First-principles data

With harmonic transition-state theory on optB88-vdW//rev-vdW-DF2, we obtain for the reaction MoF6* → MoF5* + F* on Mo(110) precovered with 3.6 CH3 per nm² (1.12 nm² cell) (remark: the same calculation in rev-vdW-DF2 missed its lab check on clean surfaces' barriers; any barrier to entering the layer is left out; the saddle is mainly another motion than the bond's breaking; may be too fast, as any rise to the separated fragments isn't counted; further bonds break past the saddle) a common logarithm of the reaction probability per surface collision from the gas phase at 300 °C, layer blocking not included of 0.0.
Calculations on the reaction N2H4* → NH2NH* + H* on Ru(10-15) precovered with 1.2 chd per nm² (1.69 nm² cell, chd: 1,3-cyclohexadiene) with harmonic transition-state theory on RPBE//rev-vdW-DF2 (remark: any barrier to entering the layer is left out) yield a common logarithm of the reaction probability per surface collision from the gas phase at 300 °C, layer blocking not included of -4.8.